Computed values

tetragonal Rb2CoAs2O7 in P-42_1m by DFT-r2SCAN => net magnetization 0.0 Bohr magnetons per atom
cubic AlSb, at 0.5 GPa by r2SCAN+SOC (remark: doubtful: it includes the strain energy of another functional's geometry) => enthalpy difference with respect to wurtzite -8.26 meV per atom